PBEsol run on 2H-SiC in #186, +0.75% biaxial strain in the (10-10) plane finished: lattice constant c = 5.088 Å, density = 3.174 g/cm³, mean distance to the nearest neighbour = 1.887 Å, shortest distance from Si to its first shell of neighbours = 1.887 Å, longest distance from Si to its first shell of neighbours = 1.910 Å, strain normal to the (10-10) plane = -0.242 % [experimental value: unstrained SiC (α (2H), P63mc): density = 3.18 g/cm³ (single crystal, whiskers); unstrained SiC (α, wurtzite, P63mc): a = 3.081, c = 5.039 Å]
PBEsol run on InAl4P5 in #160, -3% uniaxial strain along [0001] (remark: doubtful: the differences between the cells may be largely numerical noise or rounding) finished: mean electron mass = 0.34 electron masses
PBE run on Sn3N4 in #220 finished: density = 6.392 g/cm³, mean distance to the nearest neighbour = 2.076 Å, lattice constant a = 7.538 Å, mean distance from the Sn site to its 4 nearest neighbours = 2.076 Å [experimental value: Sn3N4 (γ, spinel, Fd-3m): density = 7.42 g/cm³]
PET-OMat-S (machine-learned potential) run on TaWCN in #156 finished: shear modulus (Hill average) = 200.3 GPa, Young's modulus (Hill average) = 502.9 GPa, elastic constant C11 = 553.4 GPa, elastic constant C12 = 215.5 GPa, elastic constant C13 = 214.5 GPa, elastic constant C33 = 703.1 GPa
PBE run on Ga2Al2SiO8 in #12, -1.6% biaxial strain in the (001) plane finished: energy relative to the unstrained cell = 5.913 meV/atom, mean in-plane stress, positive in tension = -5.476 GPa
PBE run on cubic GaSb finished: volume = 30 Å³ per atom
PET-OMAD-S (machine-learned potential) run on CuPt-ordered InGaAs2 in #160, -1.5% biaxial strain in the (0001) plane, other dimensions held finished: lowest optical phonon at the zone centre (negative if imaginary) = 39.24 cm⁻¹
r2SCAN run on zinc-blende InAs in F-43m, +1% uniaxial strain along [111] finished: energy relative to the unstrained cell = 0.834 meV/atom, uniaxial stress, positive in tension = 0.927 GPa